Calculated properties

LAK ΔSCF on r2SCAN geometries run on Ga-Zn-O in the amorphous phase (Ga:Zn at. ratio 1:1), Ga atom (neighbours O at 1.79, 1.83, 1.89 and 1.99 Å; nearest metal Zn at 2.76 Å; 2.69 Å from the defect) at an O vacancy (charge +2; the missing O was bonded to 2 Ga and 1 Zn; nearest metals Ga at 1.8 Å, Zn at 2.5 Å, Ga at 2.6 Å, Ga at 2.7 Å and Ga at 3.4 Å) (remark: not checked against measurements; a learned potential made the glass; includes a lasting rearrangement of the glass; without the cell's charged background, about 0.2 eV higher per unit of positive charge) finished: ΔEB(Ga 2p) with respect to the pristine-film Ga average = 0.99 eV
LAK ΔSCF on r2SCAN geometries run on amorphous Ga2O3, Ga atom (neighbours O at 1.85, 1.86 and 1.94 Å; H at 1.49 Å; nearest metal Ga at 2.91 Å; 1.49 Å from the defect) at interstitial H (charge -1; as H on metal; nearest metals Ga at 1.5 Å, Ga at 2.5 Å, Ga at 2.8 Å, Ga at 3.2 Å and Ga at 3.4 Å) (remark: not checked against measurements; a learned potential made the glass; usually not the lowest form at this charge; without the cell's charged background, about 0.2 eV higher per unit of positive charge) finished: ΔEB(Ga 2p) with respect to the pristine-film Ga average = -0.45 eV